Ge3As2Sb (C2/m, No. 12), (001)-plane biaxial strain: +1.5%
functional: HSE06+D3
longest Ge–neighbour distance in the first coordination sphere: 2.656 Å
ε_⊥ (normal to the (001) plane): 0.001 %

V3Mo2Cr4 (P-3m1), +1.5% shear strain between [1-100] and [11-20]
functional: EV93
density of states within about 0.2 eV of the Fermi energy: 0.558 states/eV per atom

LiBiO2 (P4/nmm, No. 129)
functional: r2SCAN+D3(BJ)
reflectance at 589 nm: 20.53 %
refractive index at a wavelength of 589 nm: 2.448
absorption index k at 589 nm: 0.658
refractive index at a wavelength of 193 nm: 1.970
absorption index k at 193 nm: 1.517

LiBa2CuAs2 (P-6m2), on the lattice of LiBa2CuP2
functional: evGW@r2SCAN
calculated band gap E_g: 0.6 eV

TiRh (P4/mmm), +3% uniaxial strain along [001]
functional: DFT (LDA)
mean Fermi speed: 3.718 10⁵ m/s
energy relative to the unstrained structure: 6.197 meV/atom
uniaxial stress (+ tensile, − compressive): 4.679 GPa

C10H10Cl2ZnN6O2 (P-1, No. 2)
functional: r2SCAN+D3(BJ)
atomic volume: 10 Å³/atom

Nb6MnAl (Pm-3, No. 200)
functional: PET-OMat-S (machine-learned potential)
isotropic aggregate V_P: 5.853 km s⁻¹
aggregate shear-wave velocity V_S: 2.952 km s⁻¹
θ_D from elastic constants: 382.6 K

GeSbF5 (P1, No. 1)
functional: vdW-DF-C09
remark: doubtful
harmonic mean of the directional hole effective masses: 5.359 m₀

C6H8N8Se8 (C2/m, No. 12), pressurized to 3 GPa
functional: DFT (LDA)
density of states within about 0.4 eV of the Fermi energy: 0.139 states/eV per atom

Ta3B2 (P4/mbm, No. 127)
functional: DFT-PBEsol
atomic volume: 12 Å³/atom

Sr2SnMg2Se5 (I4mm)
functional: DFT (r2SCAN)
harmonic mean of the directional hole effective masses: 0.194 m₀

Rh3Pt4 (Immm), at 2 GPa
functional: DFT-PBEsol
density of states within about 0.2 eV of the Fermi energy: 1.729 states/eV per atom

CdSnS (P3m1, No. 156), (0001)-plane biaxial strain: +1.2%
functional: DFT (r2SCAN)
unit-cell parameter a: 3.941 Å
unit cell dimension c: 5.399 Å
density: 6.019 g/cc
average nearest-neighbor distance: 2.804 Å
shortest center-to-vertex distance in the Sn coordination polyhedron: 2.844 Å
longest Sn–neighbour distance in the first coordination sphere: 3.088 Å

Co2NiCu3 (P3m1, No. 156)
functional: DFT-PBEsol
formation energy from the elements: 0.1 eV atom⁻¹

Sc4SSeTe4 (Cm, No. 8)
functional: rVV10
remark: doubtful
conduction-band effective mass: 0.62 m₀

ordered Hf2In0.5Al0.5 (Cmmm, No. 65)
functional: PET-MAD-S 1.6 (machine-learned potential)
remark: without LO-TO splitting
highest phonon wavenumber at q = 0 (without LO–TO splitting): 259 1/cm

PbHg4S3Se2 (I4mm, No. 107)
functional: hybrid DFT (HSE06)
density of states within about 0.2 eV of the Fermi energy: 0.162 states/eV per atom

CaPdAgSn2 (I-4m2, No. 119)
functional: DFT (r2SCAN)
atomic volume: 24 Å³/atom

cubic inverse perovskite Sr3SiO
functional: MACE-MPA-0 (machine-learned potential)
remark: without LO-TO splitting
highest phonon wavenumber at q = 0 (without LO–TO splitting): 250 1/cm

Ca5Sc3 (Cmmm, No. 65)
functional: DFT-PBEsol
remark: without LO-TO splitting
highest phonon wavenumber at q = 0 (without LO–TO splitting): 204 1/cm

C8H28F10N4O2Ti2 (P21/c)
functional: MACE-MPA-0 (machine-learned potential)
remark: not the ground state; doubtful: it relaxed to a cell whose proportions differ from the given one's by over 8%
lowest zone-center optical phonon frequency (negative if imaginary): 21.53 1/cm

Ir2PtNi (P4/mmm, No. 123)
functional: SevenNet-l3i5 (machine-learned potential)
formation energy from the elements: 0.1 eV atom⁻¹

Ni3CuAl2 (P3m1, No. 156)
functional: DFT-PBEsol
atomic volume: 12 Å³/atom

Ba2TiSnO6 (P4/mmm, No. 123), uniaxial ε_[001] = +1.5%, ε_⊥ = 0
functional: DFT-PBEsol
energy relative to the unstrained structure: 2.407 meV/atom
uniaxial stress (+ tensile, − compressive): 4.187 GPa